Calculated properties

With HSE06, we obtain for Mo on Sn's site in rutile SnO2 in P42/mnm (charge +1, spin 1/2, about D2h symmetry) a total spin-up minus spin-down population of the Mo atoms of 0.83 electrons, a total spin-up minus spin-down population of the O atoms of 0.11 electrons and a total spin-up minus spin-down population of the Sn atoms of 0.05 electrons.
With r2SCAN on HSE06 geometries, we obtain for substitutional Mo on the Zr site (Mo_Zr) in monoclinic ZrO2 in P2_1/c, No. 14 (defect charge -1, electron spin 3/2, point symmetry ~C1) a total spin-up minus spin-down population of the Mo atoms of 2.38 electrons, a total spin-up minus spin-down population of the O atoms of 0.50 electrons and a total spin-up minus spin-down population of the Zr atoms of 0.11 electrons.